Simulation summary

With PBE0-D3(BJ), we obtain for the gas-phase reaction GeCl2(CO) → GeCl2 + CO (remark: a ligand is only loosely held) a d(Ge-C) to the leaving ligand in the reactant of 2.658 Å, a sum of Wiberg-Mayer bond orders to the leaving ligand of 0.27, a q_Bader(leaving ligand) in the reactant of 0.03 e and a non-ZPE-corrected dissociation energy to fragments in their unrelaxed geometries of 20 kJ mol⁻¹.

Calculations on the gas-phase reaction Ge(nBu)Cl3 → GeCl3 + nBu with PBE0-D3(BJ) yield a d(Ge-C) to the leaving ligand in the reactant of 1.929 Å, a sum of Wiberg-Mayer bond orders to the leaving ligand of 0.88, a compliance-based force constant of the bond that breaks of 262 N/m, a q_Bader(leaving ligand) in the reactant of -0.21 e and a non-ZPE-corrected dissociation energy to fragments in their unrelaxed geometries of 351 kJ mol⁻¹.

With PBE0-D3(BJ), we obtain for the gas-phase reaction Ge(iBu)4 → Ge(iBu)3 + iBu a d(Ge-C) to the leaving ligand in the reactant of 1.971 Å, a sum of Wiberg-Mayer bond orders to the leaving ligand of 0.90, a compliance-based force constant of the bond that breaks of 238 N/m, a q_Bader(leaving ligand) in the reactant of -0.39 e and a non-ZPE-corrected dissociation energy to fragments in their unrelaxed geometries of 365 kJ mol⁻¹.

Calculations on the gas-phase reaction GeMe2(OMe)2 → GeMe(OMe)2 + Me with PBE0-D3(BJ) yield a d(Ge-C) to the leaving ligand in the reactant of 1.929 Å, a sum of Wiberg-Mayer bond orders to the leaving ligand of 0.89, a compliance-based force constant of the bond that breaks of 274 N/m, a q_Bader(leaving ligand) in the reactant of -0.35 e and a non-ZPE-corrected dissociation energy to fragments in their unrelaxed geometries of 382 kJ mol⁻¹.

Calculations on the gas-phase reaction GeMe3(OSiH3) → GeMe2(OSiH3) + Me with PBE0-D3(BJ) yield a d(Ge-C) to the leaving ligand in the reactant of 1.942 Å, a sum of Wiberg-Mayer bond orders to the leaving ligand of 0.89, a compliance-based force constant of the bond that breaks of 262 N/m, a q_Bader(leaving ligand) in the reactant of -0.38 e and a non-ZPE-corrected dissociation energy to fragments in their unrelaxed geometries of 378 kJ mol⁻¹.

With PBE0-D3(BJ), we obtain for the gas-phase reaction GeF4(CO) → GeF4 + CO (remark: a ligand is only loosely held) a d(Ge-C) to the leaving ligand in the reactant of 3.177 Å, a sum of Wiberg-Mayer bond orders to the leaving ligand of 0.06, a q_Bader(leaving ligand) in the reactant of 0.02 e and a non-ZPE-corrected dissociation energy to fragments in their unrelaxed geometries of 12 kJ mol⁻¹.